formula  system  theory  remark  result
near-surface O diffusion into the Sc-terminated ScSi(010) slab  axes c < a < b, the most weakly bound atom of an adsorbed layer of 5.2 O atoms/nm² (3 per cell), with the others left on the surface, from its most stable site up to 2.15 Å deep to that 2.15 to 4.3 Å deep  rev-vdW-DF2 + harmonic transition-state theory  not checked against measurements; rough, as the saddle is mainly a motion of other atoms; the saddle leads to a state with a displaced host atom  common logarithm of the first-order rate constant (s⁻¹) at 200 °C 4.2; common logarithm of the first-order rate constant (s⁻¹) at 300 °C 5.8; common logarithm of the first-order rate constant (s⁻¹) at 400 °C 6.9
O penetration into W(110)  10.5 O/nm² (6/cell), weakest-bound adatom, surface → subsurface (≤ 2.15 Å deep), most stable site of each, rest on the surface  RPBE + harmonic transition-state theory on rescaled rev-vdW-DF2 geometries and vibrations  not checked against measurements; rough, as the saddle is mainly a motion of other atoms; the saddle leads to a state with another adatom moved  common logarithm of the first-order rate constant (s⁻¹) at 200 °C -28.3; common logarithm of the first-order rate constant (s⁻¹) at 300 °C -21.0; common logarithm of the first-order rate constant (s⁻¹) at 400 °C -16.0
vitreous Y$_{2}$Si$_{2}$O$_{7}$  reaction Y-O + NH3 → Y-NH2 + H-O of one molecule with one Y-O bond, attack at the Y of one YO7 unit, on a typical 2.3 Å bond whose leaving O is shared by 4 Y at 98°, 105° and 125° to it  transition-state theory on r2SCAN+rVV10  not checked against measurements; a learned potential made the glass; other bonds change too; the search is unsure in glasses with a metal; the attacked bond doesn't fully break; no tunnelling or back reaction  log10 of the rate constant in s⁻¹ from the pre-reaction complex at 400 °C -7.3; log10 of the rate in s⁻¹, normalized per bond, at the equilibrium gas loading for 1 bar and 400 °C -13.7; log10 of the rate constant in s⁻¹ from the pre-reaction complex at 900 °C 1.2; log10 of the rate in s⁻¹, normalized per bond, at the equilibrium gas loading for 1 bar and 900 °C -5.9
amorphous Si-O-C network in which 9% of the atoms are C and none are H (model stoichiometry Si$_{42}$C$_{10}$O$_{64}$)  reaction Si-O + CH3OH → Si-OCH3 + H-O of one molecule with one Si-O bond, attack at the Si of one SiO3C1 unit, 1.67 Å bond taken as typical, leaving O shared by 2 Si with a bridging angle of 131°  transition-state theory on r2SCAN+rVV10  not checked against measurements; the glass is a bond-switching model; other bonds change too; may be several orders of magnitude too high; includes the molecule's move from another atom, where it may react more easily; no tunnelling or back reaction  log10 of the rate constant in s⁻¹ from the pre-reaction complex at 25 °C -28.6
outward migration of nitrogen at Ru(10$\bar{1}$0)  10.1 N/nm² adlayer (7 per cell), initial state: weakest-bound atom at its most stable site up to 2.15 Å deep, final state: at its most stable surface site, others adsorbed throughout  BEEF-vdW + harmonic transition-state theory on rescaled rev-vdW-DF2 geometries and vibrations  not checked against measurements; metastable, as a structure with another adatom moved lies lower; the saddle leads to a state with another adatom moved  common logarithm of the first-order rate constant (s⁻¹) at 200 °C 9.8; common logarithm of the first-order rate constant (s⁻¹) at 300 °C 10.4; common logarithm of the first-order rate constant (s⁻¹) at 400 °C 10.8
vitreous TiSi$_{2}$O$_{6}$  reaction Si-O + NH3 → Si-NH2 + H-O of one molecule with one Si-O bond, one bond selected for low product energy, r = 1.61 Å, CN(attacked Si) = 4 O, CN(leaving O) = 1 Si + 1 Ti, angle at the leaving atom 159°  transition-state theory on r2SCAN+rVV10  not checked against measurements; a learned potential made the glass; other bonds change too; the search is unsure in glasses with a metal; the highest of 3 saddles; rough, as the saddle's unstable mode wasn't resolved; no tunnelling or back reaction  log10 of the rate constant in s⁻¹ from the pre-reaction complex at 400 °C 8.6; log10 of the rate constant in s⁻¹ from the pre-reaction complex at 900 °C 10.4
vitreous CaMgSi$_{2}$O$_{6}$  reaction Ca-O + H2 → Ca-H + H-O of one molecule with one Ca-O bond, typical Ca–O bond of 2.36 Å, with 6 O around the attacked Ca and 1 Si, 1 Mg and 1 Ca on the leaving O, at angles of 104° and 129° to the bond  transition-state theory on r2SCAN+rVV10  not checked against measurements; a learned potential made the glass; may be several orders of magnitude too high; the search is unsure in glasses with a metal; the attacked bond doesn't fully break; no tunnelling or back reaction  log10 of the rate constant in s⁻¹ from the pre-reaction complex at 25 °C -31.0; log10 of the rate in s⁻¹, normalized per bond, at the equilibrium gas loading for 1 bar and 25 °C -38.0
outward migration of hydrogen at Pd(111)  H loading 10.1 atoms/nm² (6 per cell), one atom—the most weakly bound—moving from its preferred site 2.15–4.3 Å deep to its preferred site ≤ 2.15 Å deep, rest of the layer on the surface, without tunneling  RPBE + harmonic transition-state theory on rescaled rev-vdW-DF2 geometries and vibrations  not checked against measurements  common logarithm of the first-order rate constant (s⁻¹) at 200 °C 10.0; common logarithm of the first-order rate constant (s⁻¹) at 300 °C 10.3; common logarithm of the first-order rate constant (s⁻¹) at 400 °C 10.6
amorphous Hf2Si2O5N2  reaction Hf-O + NH3 → Hf-NH2 + H-O of one molecule with one Hf-O bond, at one 2.33 Å bond picked as typical, with the attacked Hf bonded to 5 O and 2 N, and the leaving O to 1 Si and 2 Hf at angles of 87° and 108° to the bond  transition-state theory on r2SCAN+rVV10  not checked against measurements; a learned potential made the glass; other bonds change too; the search is unsure in glasses with a metal; includes the molecule's move from another atom, where it may react more easily; the attacked bond doesn't fully break; no tunnelling or back reaction  log10 of the rate constant in s⁻¹ from the pre-reaction complex at 400 °C 3.3; log10 of the rate constant in s⁻¹ from the pre-reaction complex at 900 °C 7.6
outward F diffusion at the Si-terminated (112) surface of tetragonal MoSi$_{2}$  4.8 F/nm² adlayer (4 per cell), initial state: weakest-bound atom at its most stable site up to 2.15 Å deep, final state: at its most stable surface site, others adsorbed throughout  r2SCAN+rVV10 + harmonic transition-state theory on rescaled rev-vdW-DF2 geometries and vibrations  not checked against measurements; a host atom moved far off its site; the highest saddle may be that of a move along the surface; the saddle leads to a state with a displaced host atom  common logarithm of the first-order rate constant (s⁻¹) at 200 °C -1.1; common logarithm of the first-order rate constant (s⁻¹) at 300 °C 1.5; common logarithm of the first-order rate constant (s⁻¹) at 400 °C 3.3
carbon-doped oxide (SiCOH) with one CH3 for every three Si (amorphous Si$_{30}$C$_{10}$O$_{55}$H$_{30}$ model)  reaction Si-O + CH3OH → Si-OCH3 + H-O of one molecule with one Si-O bond, one scissile bond of 1.62 Å selected for a low-lying transition state, with 4 O around the target Si and 2 Si around the leaving O, whose other bond is at 122° to it  transition-state theory on r2SCAN+rVV10  not checked against measurements; the glass is a bond-switching model; may be several orders of magnitude too high; a higher saddle may lie on the way; no tunnelling or back reaction  log10 of the rate constant in s⁻¹ from the pre-reaction complex at 25 °C -4.4; log10 of the rate in s⁻¹, normalized per bond, at the equilibrium gas loading for 1 bar and 25 °C -4.4
B diffusion away from the bulk at the Si-terminated ZrSi$_{2}$(021) surface  axes c < a < b, 1.6 B atoms/nm², from its most stable site 2.58 to 5.16 Å deep to that up to 2.58 Å deep  BEEF-vdW + harmonic transition-state theory on rescaled rev-vdW-DF2 geometries and vibrations  not checked against measurements; metastable, as a structure with a displaced host atom lies lower; the saddle leads to a state with a displaced host atom  common logarithm of the first-order rate constant (s⁻¹) at 200 °C 5.6; common logarithm of the first-order rate constant (s⁻¹) at 300 °C 6.9; common logarithm of the first-order rate constant (s⁻¹) at 400 °C 7.7
amorphous SiO2 with one OH group to six Si (modelled as Si36O75H6)  reaction Si-OH + CH3OH → Si-OCH3 + H2O of one molecule with one Si-OH bond, at one 1.61 Å bond picked as typical, with the attacked Si bonded to 4 O, and the leaving O to 1 H and 1 Si at an angle of 127° to the bond  transition-state theory on r2SCAN+rVV10  not checked against measurements; the glass is a bond-switching model; may be several orders of magnitude too high; the highest of 2 saddles; a higher saddle may lie on the way; no tunnelling or back reaction  log10 of the rate constant in s⁻¹ from the pre-reaction complex at 25 °C -13.5; log10 of the rate in s⁻¹, normalized per bond, at the equilibrium gas loading for 1 bar and 25 °C -13.7
amorphous carbon-doped silicon oxide (SiCOH) with a methyl/Si molar ratio of unity (represented by Si$_{22}$C$_{22}$O$_{33}$H$_{66}$)  reaction Si-O + H2S → Si-SH + H-O of one molecule with one Si-O bond, attack at the Si of one SiO3C1 unit, 1.63 Å bond taken as typical, leaving O shared by 2 Si with a bridging angle of 133°  transition-state theory on r2SCAN+rVV10  not checked against measurements; the glass is a bond-switching model; may be several orders of magnitude too high; rough, as the saddle's unstable mode wasn't resolved; no tunnelling or back reaction  log10 of the rate constant in s⁻¹ from the pre-reaction complex at 25 °C -17.9; log10 of the rate in s⁻¹, normalized per bond, at the equilibrium gas loading for 1 bar and 25 °C -26.2
B out-diffusion at the (100) face of ferromagnetic nickel  1.8 B atoms/nm², from the most stable subsurface site within 2.15 Å of the surface to the most stable surface site  rev-vdW-DF2 + harmonic transition-state theory  not checked against measurements; a host atom moved far off its site  common logarithm of the first-order rate constant (s⁻¹) at 200 °C 7.5; common logarithm of the first-order rate constant (s⁻¹) at 300 °C 8.5; common logarithm of the first-order rate constant (s⁻¹) at 400 °C 9.2
O out-diffusion at the (0001) face of ferromagnetic cobalt  4.2 oxygen adatoms per square nanometer (2 per cell), all left on the surface but the most weakly bound, which reaches its best buried site no deeper than 2.15 Å from its best site 2.15 to 4.3 Å down  RPBE + harmonic transition-state theory on rescaled rev-vdW-DF2 geometries and vibrations  not checked against measurements; a lower route may have been missed  common logarithm of the first-order rate constant (s⁻¹) at 200 °C -1.0; common logarithm of the first-order rate constant (s⁻¹) at 300 °C 1.4; common logarithm of the first-order rate constant (s⁻¹) at 400 °C 3.1
vitreous Al$_{2}$SiO$_{5}$  reaction Al-O + NH3 → Al-NH2 + H-O of one molecule with one Al-O bond, at one 1.72 Å bond selected for low transition-state and product energies, attacked Al coordinated by 4 O, leaving O by 2 Al, Al–O–Al angle 169°  transition-state theory on r2SCAN+rVV10  not checked against measurements; a learned potential made the glass; other bonds change too; may be several orders of magnitude too high; the search is unsure in glasses with a metal; includes the molecule's move from another atom, where it may react more easily; the attacked bond doesn't fully break; no tunnelling or back reaction  log10 of the rate constant in s⁻¹ from the pre-reaction complex at 25 °C -9.9
inward diffusion of F at the Rh(110) surface  1.6 F atoms/nm², from its most stable site up to 2.15 Å deep to that 2.15 to 4.3 Å deep  rev-vdW-DF2 + harmonic transition-state theory  not checked against measurements; a host atom moved far off its site  common logarithm of the first-order rate constant (s⁻¹) at 200 °C -2.0; common logarithm of the first-order rate constant (s⁻¹) at 300 °C 0.5; common logarithm of the first-order rate constant (s⁻¹) at 400 °C 2.2
outward migration of silicon at Pt(111)  2.1 Si atoms/nm², from the most stable subsurface site within 2.15 Å of the surface to the most stable surface site  rev-vdW-DF2 + harmonic transition-state theory  not checked against measurements; metastable, as a structure with a displaced host atom lies lower; a lower route may have been missed; a lower minimum on the inner side makes the barrier from there higher; the saddle leads to a state with a displaced host atom  common logarithm of the first-order rate constant (s⁻¹) at 200 °C 7.4; common logarithm of the first-order rate constant (s⁻¹) at 300 °C 8.4; common logarithm of the first-order rate constant (s⁻¹) at 400 °C 9.1
amorphous As2Se3  reaction As-Se + NH3 → As-NH2 + H-Se of one molecule with one As-Se bond, at one 2.5 Å bond picked as typical, with the attacked As bonded to 3 Se, and the leaving Se to 2 As at an angle of 88° to the bond  transition-state theory on r2SCAN+rVV10  not checked against measurements; a learned potential made the glass; may be several orders of magnitude too high; the attacked bond doesn't fully break; no tunnelling or back reaction  log10 of the rate constant in s⁻¹ from the pre-reaction complex at 25 °C -6.1; log10 of the rate in s⁻¹, normalized per bond, at the equilibrium gas loading for 1 bar and 25 °C -14.8